formula  symmetry  case  theory  remark  formation energy E_f [eV]
Hf2Sn2S7Se  Pm  V_S⁰ (site 7 of 7), 24-site supercell, all Δμ = 0 relative to the elemental phases  GGA-PBEsol  doubtful: it includes the strain energy of another functional's geometry  1.70